DFT results

| formula | symmetry | case | functional | density of states within about 0.4 eV of the Fermi level [states/eV per atom] |
|---|---|---|---|---|
| hexagonal niobium diselenide | P63/mmc | substitutional Cu on the Nb site (site 2 of 2), 1-in-12 replacement | DFT (r2SCAN) | 0.626 |
| tetragonal PdRh4Ti5 | P4/mmm | - | optPBE-vdW | 1.189 |
| tetragonal TiW3Ta2C6 | P4mm | - | SOGGA | 0.399 |
| triclinic GaNiPt | P-1 | - | hybrid DFT (HSE06) | 0.332 |